* amorphous SiO2 with 4.1 OH per nm², band of the C-C stretch of CH3 bonded to C (mixed with the N-C stretch of CH2 bonded to C and N; the lower in wavenumber of 2 such; one mode per cell) at the reacting site before the step (O)2Hf(NEtMe)2* + H2O → (O)2Hf(NEtMe)(OH)* + HNEtMe (earlier: Hf(NEtMe)4 binds at O-H and loses NEtMe as HNEtMe, then the grafted group loses NEtMe as HNEtMe to another O-H), 1.5 nm² cell: GGA-PBEsol (remark: one small patch, and a learned potential made the glass) average interatomic distance in the bonds that stretch 1.522 Å
* wurtzite AlN, substitutional Mo on the Al site, charge +1, spin 1, about C3v symmetry, nucleus: N with 3 Al at 1.90 to 1.92 Å and 1 Mo at 1.96 Å, 1.96 Å from the atom with the most spin, mean of 3 alike: DD-PBE0 on HSE06 geometries a_iso(¹⁴N) -1.84 MHz, dipolar hyperfine coupling T of ¹⁴N (A∥ = A_iso + 2T) 1.31 MHz, e²Qq/h (¹⁴N) -0.48 MHz, net spin within the atom's Voronoi cell 0.070 electrons
* a-GaZnO (Ga:Zn = 2:1), O atom (bonded to 3 Ga; 2.54 Å from the defect) at interstitial H (charge +1; as a hydroxyl; nearest metals Zn at 2.3 Å, Ga at 2.4 Å, Zn at 2.8 Å, Ga at 3.0 Å and Ga at 3.1 Å): r²SCAN (remark: not checked against measurements; a learned potential made the glass; without the cell's charged background, about 0.2 eV higher per unit of positive charge; with the core hole its sign may differ) initial-state oxygen 1s core-electron binding energy minus its mean value in the film without defects 0.43 eV, defect-induced initial-state shift in the O 1s binding energy of the same atom 0.18 eV
* NaTaO3 (perovskite), (001)-oriented film under +2% biaxial strain, space group P1: DD-PBE0 on r2SCAN+rVV10 geometries (remark: not checked against measurements) computed electronic band gap 4.27 eV